bixbyite indium oxide (Ia3̄), arsenic replacing oxygen (AsO)
functional: DD-RSH-CAM
shortest As–O bond length, q = +7: 1.70 Å
off-center displacement of As (charge state +7): 1.75 Å